Mg3ZnO4 [Cmmm], +2% biaxial strain in the (001) plane by DFT (LDA) => calculated band-gap energy 3.14 eV
PdPbS4 [C2/m] by HSE06+D3(BJ) => calculated band-gap energy 0.39 eV